First-principles data

| Compound | Symmetry | Method | D_calc [g/cc] | Mean nearest-neighbour distance [Å] | Cell parameter a [Å] | Average Hg-site bond length (8 nearest neighbors) [Å] |
|---|---|---|---|---|---|---|
| LiVPtHg | F-43m | DFT-HSE06 | 12.55 | 2.691 | 6.215 | 2.691 |